r2SCAN predicts that the (001) surface plane of orthorhombic Sr₂SiO₄ (strontium orthosilicate) (No. 70) (12.9 Å thick) has an E_vac − E_VBM of 6.02 eV.
PBEsol predicts that the (010) surface plane of orthorhombic Rb₂PdO₂ (No. 36) (11.2 Å thick) has an E_vac − E_VBM of 1.91 eV.
HSE06 predicts that the (001) surface of Na2Li2HfO4 (C2/m) (12.2 Å film) has an E_vac − E_VBM of 5.14 eV.
r2SCAN gives the (100) surface of Rb2NiBr5 (I4mm) (11.1 Å film) an E_vac − E_VBM of 6.45 eV.